Computed values

Formula  Symmetry  Functional  Remark  Energy of mixing from YOF and YSeF in the P4/nmm structure [meV/atom]
Y2SeOF2  P4mm  PBEsol  doubtful: the cell and its end members may not have kept one structure  280.2